DFT results

Compound	Symmetry	Case	Theory	Remark	Result
double perovskite Sr2EuSbO6	-	-	HSE06	-	calculated E_gap 3.64 eV
inverse perovskite Ca3SnO	-	non-spin-polarized	r²SCAN+rVV10	-	ΔE_f -1.85 eV/atom
Cs2TiGe3O9	#176	-	r²SCAN	-	crystal density 4.77 g/cc; energy relative to competing phases -20 meV/atom; E_coh 5.11 eV/atom
Dy-Co-In compound Dy2Co2In	#65	neutral vacant In site	r²SCAN	4f moments left out	change in total supercell magnetisation on introducing a vacancy 0.17 Bohr magnetons